Crystal; Space group; Method; Remark; Formation enthalpy [eV atom⁻¹]
Mo3Cr3Si2; R32, No. 155; PET-OMat-S (machine-learned potential); -; -0.27
Si2CO6; C222, No. 21; vdW-DF2; doubtful: it includes the strain energy of another functional's geometry; -2.10